Computed values

Formula, Space group, Case, Functional, Remark, Result, experiment
orthorhombic disilicon dinitride oxide (Si₂N₂O), "Cmc2₁, #36", "(110) surface plane, t_film = 4.7 Å", DFT-PBE, -, EA 3.22 eV, -
(110) tetragonal Fe₂CoNi₂ surface, "I4mm, #107", t_film = 6.9 Å, DFT-PBEsol, -, electronic density of states near the Fermi level (within about 0.2 eV) 1.068 states/eV per atom; spin polarisation in the vicinity of the Fermi level -69.79 %; largest atomic spin magnetic moment 2.924 Bohr magnetons, -
TaNbC2, P4/mmm, "(110) surface, 8.9 Å film", r²SCAN+rVV10, -, work function φ 3.51 eV, -
tetragonal thallium indium selenide (TlInSe₂), "I4/mcm, #140", "(101) surface plane, t_film = 5.1 Å", hybrid DFT (HSE06), -, theoretical E_g (direct) 2.448 eV, "bulk TlInSe2 (TlSe type, I4/mcm): smallest direct gap 1.36 eV (single crystal, forbidden direct transition fit, optical absorption)"
CsKBr2, P-3m1, -, PET-OMat-S (machine-learned potential), -, cell volume per atom 43.8 Å³ per atom, -
monoclinic In₄SnGeSi₂O₁₄, "Cm, #8", -, DFT (LDA), -, m_e* 0.29 m_0, -
(100) orthorhombic Ba₂CdAs₂ surface, "Cmc2₁, #36", t_film = 6.8 Å, DFT-PBEsol, -, ionization energy 3.46 eV, -
cubic carbon (C), "Fd3̄m, #227", "(110) surface plane, slab thickness 5.0 Å, H-passivated", DFT-PBEsol, -, nucleus-to-nucleus film thickness excluding hydrogen atoms 3.725 Å; shortest distance between non-H atoms 1.517 Å, -
rhombohedral TiNbC₂, "R3̄m, #166", "neutral vacancy on the carbon sublattice, 28-atom supercell", DFT (r2SCAN), -, electronic density of states near the Fermi level (within about 0.4 eV) 0.277 states/eV per atom, -
germanium(IV) oxide (GeO₂), -, "thin (001)-oriented layer, approx. thickness 9 Å, S instead of the outermost O", DFT-PBE, -, work function φ 4.64 eV, -
(112̄0) trigonal PdNiBiSb surface, "P3m1, #156", t_film = 4.1 Å, DFT-PBE, -, work function φ 4.02 eV, -
(001) monoclinic MgAl surface, "P2/m, #10", t_film = 22.7 Å, DFT-PBEsol, -, electronic density of states near the Fermi level (within about 0.2 eV) 0.413 states/eV per atom, -
(001) rock-salt lead monotelluride surface, "Fm3̄m, #225", t_film = 9.8 Å, PBE+SOC, doubtful: it includes the strain energy of another functional's geometry, surface energy γ 0.19 J/m², -
(110) rutile-type silicon(IV) oxide surface, -, t_film = 8.9 Å, HSE06@PBE, -, EA 3.42 eV, SiO2 (amorphous): electron affinity 0.9 eV (298 K)
monoclinic Ti₅C₂N₃, "C2/m, #12", -, PET-MAD-S 1.6 (machine-learned potential), -, compression modulus 265 GPa, -
orthorhombic TaTi₃Si₄, "Pmmm, #47", "neutral titanium-on-tantalum antisite defect, 32-atom supercell", DFT-PBE, -, electronic density of states near the Fermi level (within about 0.4 eV) 0.592 states/eV per atom, -
cubic CuAg₃I₄, "P4̄3m, #215", -, GFN1-xTB (tight binding), -, compression modulus 45 GPa, -
monoclinic InGa₂Al₃N₆, "Cm, #8", -, DFT-PBE, -, mean Ga–neighbor distance (4 nearest neighbors) 1.969 Å, -
(110) tetragonal LiAgCl₂ surface, "P4/mmm, #123", t_film = 8.0 Å, DFT-PBE, doubtful: it includes the strain energy of another functional's geometry, surface energy γ 0.04 J/m², -
cubic MoCoSi, "F4̄3m, #216", "neutral silicon-on-molybdenum antisite defect, 24-atom supercell", DFT-PBE, doubtful, electronic density of states near the Fermi level (within about 0.4 eV) 0.885 states/eV per atom, -
trigonal Ga₂Al₂SbAs₃, "P3m1, #156", -, PET-MAD-S 1.6 (machine-learned potential), -, cell volume per atom 24.4 Å³ per atom, -
trigonal InGaSe₂, "P3̄m1, #164", "two-dimensional crystal, 1L nanosheet", MACE-MPA-0+D3(BJ) (machine-learned potential), -, cleavage energy 0.31 J/m², -
monoclinic strontium sulphite (SrSO₃), "P2₁/m, #11", "(010) surface plane, t_film = 10.5 Å", vdW-DF2, -, surface energy γ 0.76 J/m², -
PbZnTe2, P63mc, "sheet, 3 layers", hybrid DFT (HSE06), -, theoretical E_g (direct) 1.423 eV, -